Computed values

r2SCAN+rVV10 predicts that a freestanding HfO2 membrane with (011) faces and 8 cation layers, derived from the polar oIII polymorph (Pca2_1) (polar axis c, with 2 H2O taken up on each face and 1 × (H⁺ taken off on the positive face and H⁺ added on the negative face) per 37 Å² cell) (remark: not checked against measurements) has a mean cation–anion bond length in cation layer 1 (numbered from the positively polarized face) of 2.072 Å, a mean cation–anion bond length in cation layer 2 (numbered from the positively polarized face) of 2.134 Å, a mean cation–anion bond length in cation layer 3 (numbered from the positively polarized face) of 2.131 Å, a mean cation–anion bond length in cation layer 4 (numbered from the positively polarized face) of 2.131 Å, a mean cation–anion bond length in cation layer 5 (numbered from the positively polarized face) of 2.130 Å and a mean cation–anion bond length in cation layer 6 (numbered from the positively polarized face) of 2.133 Å.

r2SCAN+rVV10 predicts that a free-standing (100) film of 6 cation layers cut from polar orthorhombic (Pca21) ZrO2 (polar axis c, with 4 H2O taken up on each face per 26 Å² cell) (remark: not checked against measurements; some molecules are loosely bound and turn easily; sensitive to the arrangement of H) has an avg. bond length (cation layer no. 1 from the higher-vacuum-level surface) of 2.140 Å, an avg. bond length (cation layer no. 2 from the higher-vacuum-level surface) of 2.145 Å, an avg. bond length (cation layer no. 3 from the higher-vacuum-level surface) of 2.147 Å, an avg. bond length (cation layer no. 4 from the higher-vacuum-level surface) of 2.148 Å, an avg. bond length (cation layer no. 5 from the higher-vacuum-level surface) of 2.149 Å and an avg. bond length (cation layer no. 6 from the higher-vacuum-level surface) of 2.145 Å.

r2SCAN+rVV10 predicts that a free-standing (100) film of 2 cation layers cut from cubic (fluorite, Fm-3m) CeO2 (bare) (remark: not checked against measurements; it may have no barrier to the lower form; only metastable) has an avg. bond length (cation layer no. 1 from the higher-vacuum-level surface) of 2.243 Å and an avg. bond length (cation layer no. 2 from the higher-vacuum-level surface) of 2.231 Å.

r2SCAN+rVV10 gives a freestanding Hf0.5Zr0.5O2 membrane with (010) faces and 6 cation layers, derived from the polar oIII polymorph (Pca2_1) (polar axis c, Hf and Zr in alternate planes, at -3% biaxial strain, bare) (remark: not checked against measurements) a mean nearest-neighbor cation–anion distance in cation layer 1 from the surface (two-face average) of 2.054 Å, a mean nearest-neighbor cation–anion distance in cation layer 2 from the surface (two-face average) of 2.089 Å and a mean nearest-neighbor cation–anion distance in cation layer 3 from the surface (two-face average) of 2.124 Å.